DFT results

orthorhombic ordered Ni₅Al₀.₅In₂.₅ (Immm) was studied in PBEsol, where its calculated Eg equals 0.00 eV.
Neutral Hᵢ in cubic K₂NbRuO₆ (Fm-3m) (40-atom cell, from the pure elements) was studied in PET-MAD-S 1.6 (machine-learned potential), where its formation energy equals -0.38 eV.
Within HSE06, Hg_Zn in orthorhombic LaPt₄Zn (Cmmm) (1 in 6) is found to have an average DOS within approximately ±0.4 eV of the Fermi level of 0.333 states/eV per atom.
Within mBEEF, rhombohedral Ge₂Te₃(11-20) (R-3m) (10.1 Å film) (remark: doubtful: it includes the strain energy of another functional's geometry) is found to have a specific surface energy of 0.23 J/m².
Within WC, triclinic ScPd₄Au₅(001) (P-1) (12.1 Å film) is found to have an electron work function of 5.00 eV.
Within SevenNet-0 (machine-learned potential), tetragonal Pt₄Ni₅ (I4/mmm) is found to have a frequency of the lowest Γ-point optical mode (negative values denote imaginary frequencies) of 80.54 cm-1.
Within vdW-DF-C09, monoclinic ordered As₂Te₁.₅S₁.₅ (Cm) is found to have a directional harmonic mean hole mass ⟨1/mh*⟩⁻¹ of 0.780 m0.
Within r2SCAN, trigonal PtCuAl(11-20) (P-3m1) (4.2 Å film) (remark: doubtful) is found to have an average DOS within approximately ±0.2 eV of the Fermi level of 0.417 states/eV per atom.
CoNi3Cu2Al6 (P4mm) was studied in PET-OMat-S (machine-learned potential), where its G_VRH equals 52.75 GPa, its Hill-averaged Young's modulus equals 141.1 GPa, its C11 equals 176.9 GPa, its C12 equals 127.2 GPa, its C13 equals 133.7 GPa and its C33 equals 158.5 GPa.
orthorhombic ordered Mg₀.₅Hg₀.₅Te(100) (Pmn2₁) (6.9 Å film) was studied in SCAN+rVV10, where its calculated Eg equals 1.66 eV.
Within PBEsol, a neutral Sn vacancy in Ca3AuSn3Ge2 (P31m) (27-atom cell) is found to have an average DOS within approximately ±0.4 eV of the Fermi level of 0.381 states/eV per atom.
Within vdW-DF3-opt1, orthorhombic Nb₅Ge(010) (Cmmm) (20.3 Å film) (remark: doubtful: it includes the strain energy of another functional's geometry) is found to have a specific surface energy of 2.78 J/m².
orthorhombic Mn₆Ga₅Al(010) (Cmmm) (17.1 Å film) was studied in r2SCAN, where its average distance from each atom to its closest neighbor equals 2.659 angstrom, its distance between the top and bottom atomic planes of the slab equals 15.50 angstrom and its shortest nearest-neighbor distance equals 2.642 angstrom.
Within r2SCAN, monoclinic BiAs₃Se₆(010) (P2₁/m) (7.7 Å film) is found to have a calculated Eg of 0.82 eV.
Within PBEsol, tetragonal Hf₄CrN₄ (I4/m) is found to have a V/N of 11.8 Å^3/atom.
rhombohedral NiPbF₆ (R-3) was studied in HISS, where its magnetic moment per atom equals 0.25 μB/atom.